First-principles data

MgZn3Se4 (space group P-43m), carriers: holes / DFT-HSE06 / smallest eigenvalue of the HSE06 hole effective mass tensor 0.77 m₀ / HSE06 hole effective mass along the heaviest direction 0.77 m₀ / assured hole density-of-states effective mass (HSE06) 1.20 m₀ / valence band complexity factor Nv*K* from HSE06 1.9 / assured hole complexity factor calculated with the HSE06 hybrid functional 1.9 / smallest HSE06-calculated vertical energy distance from the hole band to the next band near the VB edge 0.00 eV
(301) KLiAgSbS₄ surface (space group #82) / r2SCAN+rVV10 / surface energy per unit area 0.42 J/m²
(001) Sc₈Si₄S₅ surface (space group #12) / DFT-r2SCAN / E_vac − EF 5.90 eV
vanadium cadmium carbide V₁₄Cd₃C₇ (space group #160) / DFT-r2SCAN / E_hull (compound itself excluded from the hull) 48 meV atom⁻¹ / cohesive energy 5.53 eV per atom / density of states at the Fermi energy 0.63 per eV per atom
(100) Hg₂InGa₂AlS₈ surface (space group #81) / r2SCAN+rVV10 / semilocal electron affinity χ = E_vac − EC 5.03 eV / semilocal IP 7.12 eV
LiBiSeI₂ (space group #158) / r2SCAN+rVV10 / ρ_calc 5.31 g/cm³ / E_hull (compound itself excluded from the hull) 51 meV atom⁻¹ / cohesive energy 2.75 eV per atom
palladium indium boride Pd₆In₂B (space group #225), (111)-oriented surface, slab: large / BEEF-vdW, on RPBE's structures / E_ads(H) from BEEF-vdW -0.38 eV / ΔE_CO* (BEEF-vdW) -1.03 eV / BEEF-vdW adsorption energy difference E_ads(H) − E_ads(CO) 0.64 eV
TeO₃ (space group #62) / DFT-r2SCAN / net magnetic moment μ 0.00 μB/atom
BAs3N (space group P1) / DFT-r2SCAN / mean atomic volume 23.1 Å³/atom
CaLaAlHfO6 (space group P21) / an estimate of Ce³⁺'s light (r2SCAN+U ΔSCF and a learned potential's force constants) / estimated Ce³⁺ Stokes shift 0.36 eV / estimated bandwidth of each component of the Ce³⁺ emission doublet at 300 K 243 meV
Rb₃Li₂CuMg₂ZnTeS₅ (space group #44) / r2SCAN+rVV10 / net magnetic moment μ 0.00 μB/atom
manganese iridium germanide Mn₄Ir₇Ge₆ (space group #229) / DFT-r2SCAN / mean atomic volume 15.3 Å³/atom
vanadium tungsten molybdenum oxide V₄WMo₃O₂₂ (space group #9), Cuᵢ defect / DFT-r2SCAN / ΔV_rel(Cu_i) 18.4 Å³ / change in the cell's net magnetic moment due to a single copper interstitial 1.09 Bohr magnetons
CF (space group P63mc) / GW (G0W0 from r2SCAN) / calculated E_gap 6.41 eV [measured: CF (fluorographene): optical gap = 3.8 eV (298 K, sheets dispersed in acetone, band-to-band emission peak, photoluminescence)]
yttrium scandium oxide YSc₄O₆ (space group #63) / DFT-r2SCAN / G 99 GPa / Young's modulus 251 GPa
cesium platinum selenide CsPt₂Se₃ (space group #166) / DFT-HSE06 / calculated E_gap 1.78 eV